Calculated properties

CuPtS2 [P2/m]; DFT (r2SCAN); magnetic moment per atom: 0.00 μB/atom
TiIrGe [F-43m]; DFT (r2SCAN); incompressibility: 175 GPa
Li2NiO2 [R-3m]; r2SCAN+U+rVV10; formation enthalpy: -1.68 eV per atom
Mn7Si12 [I4122]; DFT (r2SCAN) (remark: the magnetic order is undecided); maximum atomic magnetic moment μ_max: 1.45 Bohr magnetons; spontaneous magnetization: 0.00 T; energy of the lowest non-ferromagnetic order relative to the ferromagnetic state: -1 meV per magnetic atom
Mg2CdZn2S5 [Pmm2]; QSGW with the vertex; quasiparticle band gap from QSGW including vertex corrections: 3.92 eV; vertex-corrected QSGW direct band gap: 3.92 eV
Rb2Na4Ba6Sr3Te12 [R3], (11-20) surface plane; HSE06, as a correction to r2SCAN+rVV10; HSE06 ionisation potential (IP) for the lowest-energy facet: 4.63 eV; electron affinity χ calculated with HSE06: 1.56 eV
Sc35GeN32 [P3m1]; DFT (r2SCAN); cell volume per atom: 12.0 Å³/atom
AlTaO4 (aluminum tantalate) [P4_2/n]; hybrid DFT (HSE06); theoretical bandgap energy: 5.19 eV
Sc6MgIn [Fm-3m]; DFT (r2SCAN); formation enthalpy: -0.15 eV per atom
ZnBeTe2 [I-42d]; QSGW with the vertex; quasiparticle band gap from QSGW including vertex corrections: 3.28 eV; vertex-corrected QSGW direct band gap: 3.35 eV
BaAg2O2 [I4_1/amd]; r2SCAN+rVV10; calculated density: 7.06 g/cm^3; ΔE vs. competing phases: 36 meV/atom; atomisation energy per atom: 4.16 eV per atom
MgTiN2 [R-3m]; DFT (r2SCAN); cell volume per atom: 9.8 Å³/atom
Li4WO5 [P-1], (11-1) surface; DFT (r2SCAN); surface energy per unit area: 0.72 J/m2
Ca7Mn16BeAs16 [Pm]; DFT (r2SCAN); theoretical bandgap energy: 0.35 eV
RbSiF5 [P2_12_12_1], (011) surface plane; r2SCAN+rVV10 (remark: perhaps lowered by a distortion); surface energy per unit area: 0.29 J/m2
BaHfP2 [P4/nmm]; DFT (r2SCAN); calculated density: 5.55 g/cm^3; ΔE vs. competing phases: 22 meV/atom; atomisation energy per atom: 5.13 eV per atom; electronic DOS g(E_F): 0.05 per eV per atom